Calculated properties

Within r²SCAN, N at the Σ5 (310)[001] symmetric tilt grain boundary in fcc Ir (most stable interstitial site, one solute atom per 0.94 nm²) (remark: this method missed its lab check) is found to have an E_seg vs. interstitial solute in bulk Ir (E_seg < 0: segregation favored) of -1.53 eV.
C at the coincidence interface of Ir(111) with N-terminated TiN(111) (substituting for Ir 0.2 Å from the interface plane, one solute atom per 1.02 nm², matched at 16:13 surface cells, rotated by 13.9°, TiN strained by 0.8% and 0.8%) was studied in r²SCAN (remark: not checked against measurements; an idealized interface, with no sites tried inside the TiN; the solute relaxes over 1 Å off that site), where its E_seg vs. interstitial solute in bulk Ir (E_seg < 0: segregation favored) equals -1.41 eV.